Simulation summary

compound	space group	case	theory	remark	surface energy [J/m²]
Zr2Fe3Si	P63/mmc	(10-10) surface, 12.8 Å film	r2SCAN+rVV10	doubtful: it includes the strain energy of another functional's geometry	2.67
Cs₄RhO₄	I4/m	(100) facet, 4.3 Å film	r2SCAN+D3(BJ)	not the ground state	0.43
AgSn₄Se₅	I4/m	(110) facet, 13.0 Å film	MACE-MPA-0 (machine-learned potential)	-	0.20
MgS	P4₂/mnm	(100) facet, 10.2 Å film	vdW-DF-cx	doubtful: it includes the strain energy of another functional's geometry	0.55